Calculated properties

According to LDA+SOC, Mn₃PtPdNi₇ (#47) has a magnetic moment of 1.07 μB per atom.